Within SevenNet-0 (machine-learned potential), a neutral Ge vacancy (site 1 of 2) in La8Ge5Bi (I-4) (28-atom cell, from the pure elements) is found to have a formation energy of 2.17 eV.

Within DFT-HSE06, the (0001) surface of CsMo3S3 (P63/m) (4.4 Å film) is found to have an electron affinity of 3.62 eV.

Within BEEF-vdW, a Fe dopant on a Cr site in CrPd₉Ag₂ (P4/mmm) (1/4 substitution) (remark: not the ground state) is found to have a density of states within about 0.4 eV of the Fermi energy of 1.086 states/eV per atom, a DOS spin polarization near EF of 13.84 % and a highest spin magnetic moment among all atomic sites of 3.300 μB.

Within SevenNet-0 (machine-learned potential), a neutral missing Zn atom (site 4 of 5) in MgZn₇SSe₇ (Cm) (32-atom supercell, referenced to the pure elements) is found to have a formation energy of 2.55 eV.

Within DFT-HSE06, KLi₂LuSb₂ (P3̄m1) is found to have an a-axis lattice constant of 4.630 angstrom, a lattice parameter c of 8.678 angstrom, a ρ of 4.860 g/cm^3, a mean nearest-neighbour distance of 2.927 angstrom and a minimum nearest-neighbour distance of 2.674 angstrom.

Within DFT-r2SCAN, Bi substituting for Pt in A15 Mo3Pt (Pm-3n) (1 in 8) is found to have an a-axis lattice constant of 5.009 angstrom, an avg. dopant–NN distance (12 neighbors) of 2.867 angstrom and an atomic volume change ΔΩ/Ω0 of 1.469 %.

ZrTiSi (P4/nmm) was studied in PET-OMAD-S (machine-learned potential), where its formation energy from the elements equals -0.84 eV/atom.

Within DFT (LDA), an Au dopant on a Rh site in TaNbMoRh (F4̄3m) (1/8 substitution) (remark: doubtful: it includes the strain energy of another functional's geometry) is found to have a ΔE_sub of 1.20 eV.

Within DFT (LDA), the (112̄0) surface of U₂AsN₂ (P3̄m1) (slab thickness = 3.8 Å) is found to have a surface energy of 1.75 J/m^2.

The (101̄0) surface of TaMoSi (P6̄2m) (slab thickness = 17.9 Å) was studied in DFT-PBEsol, where its electron work function equals 4.53 eV.

Within SCAN, CsK2CdF5 (Immm) (remark: doubtful: it includes the strain energy of another functional's geometry) is found to have a formation energy from the elements of -2.81 eV/atom.

Within LAK, MgYCo₃Cu (R3m) is found to have a magnetic moment per atom of 0.59 μB/atom.